Formula; Case; Functional; Remark; Quadrupole coupling C_Q of ⁷¹Ga [MHz]
low-density amorphous InGaZnO₄ (5.24 g/cm³); "Ga atom (bonded to 5 O; 3.91 Å from the defect) at interstitial H (charge +1; as a hydroxyl; nearest metals Ga at 2.5 Å, Zn at 2.5 Å, Zn at 2.9 Å, In at 3.1 Å and In at 3.4 Å)"; LAK on r2SCAN geometries; "such values missed their lab check; a learned potential made the glass; the sign means little, as η is near 1"; -12.2